amorphous Ga-Zn-O with Ga:Zn = 1:2, O atom (bonded to 1 Ga and 3 Zn at 1.90 to 2.12 Å), pristine structure from quench run 5 / DFT-r2SCAN (remark: such values missed their lab check; a learned potential made the glass; the sign means little, as η is near 1) / ¹⁷O QCC (C_Q): -3.25 MHz / quadrupolar asymmetry: 0.94
dissociative attachment process e + C6F6 → F + C6F5⁻ in the gas phase, parent molecule: hexafluorobenzene / CCSD(T)//ωB97X-D3(BJ) (remark: not checked against measurements) / thermodynamic threshold energy at 0 K: 1.99 eV
reaction SiF3-OZr(OH)3 + OH⁻ (aqueous Si–O cleavage, Zr silicate cluster model), 3 added explicit waters, c(etchant) = 1 mol/L, along the associative path / r²SCAN-D4/SMD//B3LYP-D4 (remark: this method missed its lab check; includes the metal's uptake of water; the metal may hold too few waters; forms with a further bridge, which can be much lower, were left out) / G(INT3, adduct) − G(separated reactants) at 25 °C: -83.1 kJ/mol / ΔG‡ of TS4 (Si–O bond scission) measured from the separated reactants at 25 °C: -50.6 kJ/mol / ΔGPC relative to isolated reactants (T = 25 °C): -82.5 kJ/mol
bare cubic TaN(100), distorted, surface Ta atom (bonded to 5 N, and to O of the adsorbate; 0.4 Å below the adsorbate-free surface's top heavy atom) beside intact adsorbed acetone, coverage 0.65 per nm² / RPBE ΔSCF on r²SCAN+rVV10 geometries (remark: its lab check passed, but had no case like this; the thin slab distorts; the surface is metastable, as it has a lower form; the slab is probably too thin, so it may be 0.4 eV off; its calibration, in a metal, may not carry over) / EB(Ta 4f7/2) (EF = 0, calibrated to one experimental line): 24.03 eV
alpha-quartz silicon dioxide, As–S defect pair (As_Si–S_O), charge 0, spin 1/2, about C1 symmetry, nucleus: O with 1 Si at 1.63 Å and 1 As at 1.79 Å, 4.02 Å from the atom with the most spin / DFT-HSE06 / ¹⁷O Fermi contact term: -96.3 MHz / anisotropic ¹⁷O hyperfine coupling constant b (A∥ = a + 2b): -31.6 MHz / ¹⁷O quadrupole coupling constant: -6.29 MHz / η_EFG: 0.66 / N↑ − N↓ in the atom's Voronoi cell: 0.179 electrons / s contribution to the site's PAW-sphere spin magnetisation: 0.012 electrons
α-Al2O3 in R-3c, Ca on Al's site next to F on O's site, charge +1, spin 1/2, about C1 symmetry, nucleus: Al with 6 O at 1.80 to 2.17 Å, 2.17 Å from the atom with the most spin / DD-PBE0 on HSE06 geometries / quadrupole coupling constant CQ(²⁷Al): -6.74 MHz / N↑ − N↓ in the atom's Voronoi cell: -0.008 electrons
hydrogen-terminated silicon (110) surface (one H per topmost atom) after uptake of 4.8 HF per square nanometer, recoil ejection of H from the surface, momentum imparted along the outward normal to H lying 0.05 Å below the uppermost atom and held to the surface by 1 H-Si bond, 1.25 nm² surface cell at 0 K / r²SCAN molecular dynamics (remark: this method missed its lab check on differences between elements' cohesive energies; from the kinematics of one elastic head-on hit from behind, so not a sputtering threshold) / lowest helium-ion bombardment energy capable of producing the threshold recoil: 6.57 eV / lowest neon-ion bombardment energy capable of producing the threshold recoil: 23.3 eV / lowest argon-ion bombardment energy capable of producing the threshold recoil: 44.0 eV / lowest krypton-ion bombardment energy capable of producing the threshold recoil: 89.9 eV / lowest xenon-ion bombardment energy capable of producing the threshold recoil: 140 eV / electron energy Ee required to produce the threshold recoil in a head-on elastic collision: 1.94 keV
fragmentation of adsorbed Mo(PF3)6 into Mo(PF3)5 and PF3 adspecies on Si-terminated Mo5Si3(110) / RPBE//rev-vdW-DF2 (remark: this method puts whole depositions too far uphill) / ΔEr (each adsorbed species calculated separately): 0.47 eV